{"compound": "a free-standing (001) film of 6 cation layers cut from polar orthorhombic (Pca21) ZrO2", "system": "polar axis c, 1×2 cell, with 2 × (OH⁻ added on the positive face and H⁺ added on the negative face), doped with 1 Ge for Zr per 53 Å² cell, dopants in the outermost cation layer at the polarization's positive face", "method": "r2SCAN+rVV10", "remark": "not checked against measurements", "ECN_av(Ge)": 4.7, "average nearest-neighbor bond length of Ge [angstrom]": 1.847, "average Bader charge on the germanium atoms [e]": 2.43, "bond-vector change averaged over bonds far from the dopants [angstrom]": 0.00}